Q: What does r2SCAN+rVV10 give for the etch step (*N)SiF3 + ClF3(g) → *N(ClF2) + SiF4(g) (ClF3 breaking the last Si-N back bond; once the site has reacted with 2 HF) on amorphous Si3N4 with 4.3 F and 4.3 NH per nm² (at the Si that starts bonded to F at 1.57, F at 1.58, F at 1.58 and N at 1.67 Å, whose 1.67 Å bond breaks, 1.16 nm² cell) (remark: one patch of a glass that a learned potential made; one site of one small amorphous model; the surface is metastable, as it has a lower form)?
A: The calculated band gap of the thin slab before the reaction step, including surface states is 4.21 eV.

Q: What does rev-vdW-DF2 give for the band of the antisymmetric Pt-C stretch of CH3 bonded to Pt (one mode per cell) at the reacting site after the step Pt(MeCp)Me3 → Pt(MeCp)Me2* + Me* on Ru(0001)-(2×2)-O (hcp hollow, 1/4 ML) (slab model with a cell area of 1.0 nm²) (remark: not checked against measurements; the product may have lower forms)?
A: The IR intensity per cell from the dynamic dipole normal to the surface is 0.1 km/mol.

Task: estimate the PBEsol on HSE06 geometries result for Ge on Al's site next to Zn on Al's site in α-Al2O3 (R-3c) (charge +1, spin 1/2, about C1 symmetry, nucleus: Al with 6 O at 1.85 to 1.95 Å, 1.86 Å from the atom with the most spin).
Answer: ²⁷Al nuclear quadrupole coupling constant (NQCC) -1.78 MHz and spin density integrated over the atom's Voronoi cell -0.001 electrons

Q: What does HSE06 + transition-state theory with a kT/h prefactor give for a Ge dangling bond back-bonded to three Si atoms near the SiO$_2$/relaxed Si$_{0.75}$Ge$_{0.25}$(001) interface (0.5 Å into the Si0.75Ge0.25 from interface 2, total charge 0, reaction: Ge• + HF → Ge-F + H) (remark: one path at one site in one model; the released atom ends up bonded, not free; not checked against measurements)?
A: The decadic logarithm of the forward rate constant in 1/s, corrected for zero-point energy, at 125 °C is -2.2 and the decadic logarithm of the forward rate constant in 1/s, corrected for zero-point energy, at 400 °C is 4.2.

Q: What does r2SCAN with semicore states give for a Ga atom (bonded to 4 O at 1.87 to 1.92 Å) in amorphous In-Ga-O with In:Ga = 1:2 (quenched sample no. 3, free of defects) (remark: such values missed their lab check; a learned potential made the glass)?
A: The gallium-71 quadrupolar coupling C_Q is -14.0 MHz.

Q: What does LC-ωPBE-D3(BJ)/SMD//B3LYP-D4 with no outer waters and a literature proton hydration energy give for the acid dissociation [Bi(C$_6$H$_5$O$_7$)(H$_2$O)$_4$] ⇌ [Bi(C$_6$H$_4$O$_7$)(H$_2$O)$_3$]⁻ + H$_2$O + H⁺ in aqueous solution (ligand, in any protonation state: citrate) (remark: the same calculation in ωB97M-V/SMD missed its lab check; the method's mean absolute error on like measurements is 4.1 log units)?
A: The pKa (25 °C) is 7.1.

Q: What does DD-PBE0 on HSE06 geometries give for a gallium vacancy defect paired with boron substituting for gallium (Vac$_{\mathrm{Ga}}$–B$_{\mathrm{Ga}}$) in zinc-blende GaAs (charge 0, spin 3/2, about Cs symmetry, nucleus: As with 1 B at 2.16 Å and 3 Ga at 2.49 Å, 3.47 Å from the atom with the most spin) (remark: the ground state is unsure)?
A: The C$_Q$(⁷⁵As) is 36.1 MHz and the spin density integrated over the atom's Voronoi cell is 0.041 electrons.

Task: estimate the r2SCAN meta-GGA result for an O atom (bonded to 1 Ga and 3 Zn; 3.54 Å from the defect) at interstitial H (charge +1; as a hydroxyl; nearest metals Zn at 2.4 Å, Zn at 2.5 Å, Zn at 2.6 Å, Zn at 2.8 Å and Zn at 2.8 Å) in amorphous Ga-Zn-O with Ga:Zn = 1:5 (remark: not checked against measurements; a learned potential made the glass; without the cell's charged background, about 0.2 eV higher per unit of positive charge; with the core hole its sign may differ).
Answer: initial-state O 1s core-level shift (CLS) from the mean O binding energy in the defect-free film 0.39 eV and initial-state contribution to the O 1s binding energy shift, referenced to the same atom with no defect present 0.10 eV

Q: What does harmonic transition-state theory on rev-vdW-DF2 give for the reaction Al(CH3)2(Cp)* → Al(CH3)(Cp)* + CH3* on Al-terminated θ-CuAl2(001) (remark: this method missed its lab check on barriers; an adsorbate's ring lies on the surface, and has nearly left its metal)?
A: The log10 of the rate constant of the forward reaction in s⁻¹ at 200 °C is 11.6, the log10 of the rate constant of the forward reaction in s⁻¹ at 300 °C is 11.9 and the log10 of the rate constant of the forward reaction in s⁻¹ at 400 °C is 12.1.

Task: estimate the r2SCAN meta-GGA result for Ti incorporated on an interfacial Al lattice site in a commensurate NiAl(110)/Ru(0001) heterostructure (A = 0.93 nm² per solute, coincidence lattice of 8:15 surface meshes, azimuthal rotation 30°, Ru strained by -0.2% and -2.2%) (remark: this method missed its lab check; an idealized interface, with no sites tried inside the Ru; the conductor would break within itself first).
Answer: Rice-Wang change in cleavage work per impurity atom (negative when embrittling), impurity left on the Ru side of the cleaved interface 1.84 eV and ΔW$_{sep}$ (solute on the Ru fracture surface) 0.32 J/m²

Q: What does HSE06 hybrid DFT give for N-on-O substitutional defect near the amorphous HfO$_2$/amorphous InGaZn$_4$O$_7$ heterointerface (site in the amorphous InGaZn$_4$O$_7$ film, 0.8 Å off interface 2, bonds to 1 hafnium, 1 indium and 2 zinc) (remark: one site in one model; includes a wider rearrangement of the stack; not converged with the cell's size; this method missed its lab check; includes rebonding)?
A: The vertical CTL (+5 → +4) referenced to the VBM of a-InGaZn$_4$O$_7$ is 2.78 eV, the energy gained by relaxing the defect in charge state +4 from the geometry of charge state +5 is 1.54 eV, the vertical CTL (+4 → +5) referenced to the VBM of a-InGaZn$_4$O$_7$ is 0.22 eV, the energy gained by relaxing the defect in charge state +5 from the geometry of charge state +4 is 1.03 eV and the mass-weighted distortion ΔQ (+5/+4) is 19.5 amu^½ Å.

Q: What does r2SCAN-D4/SMD//B3LYP-D4 give for aqueous Si-N acid hydrolysis of Si(OH)$_3$-NHSiH$_3$ (SiN cluster model) with H$_3$O⁺ (1 further explicit water, etchant at 1 mol/L, associative path) (remark: this method missed its lab check; with so few waters the separated reactants lie too high, so the etchant seems too reactive)?
A: The relative Gibbs energy of the pre-reactive complex (25 °C, separated reactants as zero) is 9.4 kJ mol⁻¹, the ΔG‡(TS1) vs. separated reactants (Si–O formation, 25 °C) is 21.5 kJ mol⁻¹, the Gibbs free energy of the intermediate (adduct) relative to the separated reactants at 25 °C is 14.2 kJ mol⁻¹, the G$_{rel}$ of transition state 2 (H transfer and Si–N bond rupture, 25 °C, zero at the isolated reactants) is 21.1 kJ mol⁻¹ and the ΔG of the product complex vs. separated reactants (25 °C) is -48.5 kJ mol⁻¹.

Q: What does optB88-vdW//rev-vdW-DF2 give for the reaction 8/3 CoAl(s) + Co(tmeda)Cl2(g) → 2/3 AlCl3(s) + 2 AlN(s) + 11/3 Co(s) + 2 C(s) + 4 CH4(g) (tmeda: tetramethylethylenediamine) (remark: this method missed its lab check, putting depositions too far uphill)?
A: The ΔE$_{el}$ for the reaction is -7.86 eV, the Gibbs free energy of reaction at 200 °C and 1 bar partial pressure of each gas is -9.95 eV, the Gibbs free energy of reaction at 300 °C and 1 bar partial pressure of each gas is -10.30 eV and the Gibbs free energy of reaction at 400 °C and 1 bar partial pressure of each gas is -10.64 eV.

Task: estimate the transition-state theory on HSE06-D3(BJ)//r2SCAN+rVV10 result for the reaction O-H* + SiCl4 → O-SiCl3* + HCl (first ligand exchange) on amorphous InGaZnO$_4$ with 6.9 × 10¹⁴ OH groups/cm² (computational cell spanning 1.16 nm^2) (remark: r2SCAN+rVV10 missed its lab check on barriers; a higher saddle may lie on the way; one patch of a glass that a learned potential made).
Answer: log10 of the number of barrier crossings per second per free site from the gas at 1 Torr and 300 °C 4.1, log10 of the number of barrier crossings per second per free site from the gas at 1 Torr and 400 °C 3.6, log10 k for the surface reaction of the adsorbed reactant (k in s⁻¹, 100 °C) 3.4, log10 k for the surface reaction of the adsorbed reactant (k in s⁻¹, 200 °C) 5.7, log10 k for the surface reaction of the adsorbed reactant (k in s⁻¹, 300 °C) 7.2 and log10 k for the surface reaction of the adsorbed reactant (k in s⁻¹, 400 °C) 8.2

Task: estimate the HISS + one-dimensional multiphonon theory with HSE06 coupling result for cobalt substituting for silicon (Co$_{\mathrm{Si}}$) in 3C-SiC (net spin moment: 3 μB for charge 0, 4 μB for charge -1, metastable defect configuration for charge 0) (remark: the spin is unsure; other routes probably dominate; such values missed their lab check badly, and real capture can be far faster).
Answer: electron trapping cross-section at 300 K, direct multiphonon mechanism, trap charge 0 before capture 6.9e-24 cm²

Task: estimate the rev-vdW-DF2 result for Ni(Me-amd)2 adsorbed on Al/Ni-terminated NiAl(110) precovered with 7.3 CH3 per nm² (1.64 nm² cell, Me-amd: N,N'-dimethylacetamidinate) (remark: the surface itself rearranges; a bond is so stretched that an adsorbate may be little more than its pieces; the layer rearranges into a higher form than its reference, and a lower one may exist).
Answer: d$_{min}$(Ni–Al), adsorbate Ni to surface Al 2.34 Å, nearest-neighbour distance from adsorbate Ni to surface Ni 2.34 Å, d$_{min}$(N–Al), adsorbate N to surface Al 2.01 Å, longest intra-adsorbate C-N bond length 1.47 Å, d$_{max}$(C-C) within the adsorbate 1.52 Å and Ni–N bond length in the adsorbate 1.90 Å

Q: What does r2SCAN with HSE06 band edges give for Be on Al's site in Al8SbAs7 (F-43m) (an ordered alloy, on the 16e site with 3 As + 1 Sb neighbours at a mean 2.49 Å, in the growth that favours it most, with chemical potentials relative to the elements of 0 eV for Be and -0.53 eV for Al) (remark: not checked against measurements)?
A: The formation energy E$_f$ of the defect with charge -1 for a Fermi level at the top of the valence band is 1.19 eV and the midgap formation energy is 0.37 eV.

Q: What does RPBE give for an Hf2=O• dangling bond near the a-HfO$_2$/1L MoS$_2$ interface (1.5 Å into the amorphous HfO2 from interface 2, total charge 0, reaction: O-H + H′2 → O-H′ + HH′) (remark: one path at one site in one model; may include a change elsewhere in the stack; not checked against measurements)?
A: The initial-state energy relative to the isolated neutral passivated site and gas-phase H$_2$ is 0.58 eV, the transition state (TS) energy with the non-interacting neutral passivated defect and H$_2$ gas molecule as the reference is 2.42 eV and the product-state energy referenced to the isolated neutral passivated defect and gaseous H$_2$ is 0.90 eV.

Q: What does ωB97M-V//ωB97X-D3(BJ) give for gaseous RhClI2 (remark: a ground state's spin is unsure)?
A: The ΔE$_{ST}$ (triplet minus singlet) is 18.2 kJ mol⁻¹.

Task: estimate the DD-r2SCAN result for a sulfur substitutional paired with a carbon substitutional (S$_{\mathrm{Ge}}$–C$_{\mathrm{Ge}}$) in diamond-cubic Ge (global-minimum configuration found for each charge state).
Answer: lowest principal value of the elastic dipole tensor for q = +1, E$_F$ = E$_{VBM}$ (positive = expansive) -13.6 eV, second-largest principal value of the elastic dipole tensor P$_{ij}$ at q = +1 with the Fermi level at the valence band edge (positive sign for expansion) -13.6 eV and elastic dipole tensor, max. principal value (q = +1, E$_F$ at VBM, > 0 for expansion) 5.0 eV

Task: estimate the r2SCAN ΔSCF on HSE06 geometries result for an O atom (bonded to 1 Si at 1.63 Å and 2 Hf at 2.15 to 2.17 Å; 4.7 Å from the defect's centre; 0.2 Å into the amorphous SiO2 from the interface) at an O vacancy with added 2 F (charge 0; 0.8 Å into the amorphous HfO2 from the interface) in a stack of HfO$_2$ on SiO$_2$ (both amorphous) (remark: atoms' shifts narrowly missed their lab check; one small model of the interface; includes a wider rearrangement of the stack).
Answer: O 1s core-level shift relative to the same atom in the defect-free structure 0.80 eV

Q: What does DFT (PBEsol) give for lanthanum-doped ZrO$_2$, antipolar orthorhombic phase (Pbca), 6.25% of cation sites doped, 1.56% of oxygen sites vacant as compensation (epitaxial constraint: polar phase (111), biaxial strain +3%, orientation of lowest energy for this phase, 1 SQS, Zr$_{30}$La$_2$O$_{63}$) (remark: not checked against measurements)?
A: The short lattice constant of the pseudocubic cell is 5.147 Å, the middle pseudocubic lattice parameter is 5.152 Å and the longest pseudocubic axis is 5.325 Å.

Task: estimate the r2SCAN meta-GGA result for 4H-SiC (P63mc) with Cd on 2.78% of the Si sites (1.3×10²¹ cm⁻³) (periodic array of neutral dopants, site beside 4 C (hexagonal), at the undoped r2SCAN lattice, site symmetry 3m) (remark: not checked against measurements; another form is close in energy, and other methods may prefer it).
Answer: average distance from Cd to its nearest neighbors 2.153 Å, shortest Cd nearest-neighbor distance 2.151 Å, maximum nearest-neighbour distance of Cd 2.159 Å, displacement of the Cd atom from its ideal lattice site 0.01 Å, net magnetic moment per dopant 1.89 Bohr magnetons and mean radius R$_1$ of the replaced atom's first coordination shell in the dopant-free host 1.888 Å

Q: What does HSE06 hybrid DFT give for strontium substituting for magnesium (Sr$_{\mathrm{Mg}}$) in MgAl$_2$O$_4$ spinel (Fd-3m, cubic)?
A: The lower end of the stable charge-state range is 0.00 e.